First-principles data

With r²SCAN, we obtain for an O atom (bonded to 2 In and 1 Zn; 3.44 Å from the defect) at interstitial H (charge -1; as H on metal; nearest metals In at 1.7 Å, Ga at 2.4 Å, In at 2.6 Å, In at 3.1 Å and In at 3.2 Å) in glassy InGaZnO$_4$ (remark: not checked against measurements; a learned potential made the glass; usually not the lowest form at this charge; without the cell's charged background, about 0.2 eV higher per unit of positive charge; with the core hole its sign may differ) an initial-state O 1s binding-energy shift (relative to its element's mean in the defect-free film) of -0.33 eV and an initial-state O 1s binding-energy shift (relative to the same atom without the defect) of 0.13 eV.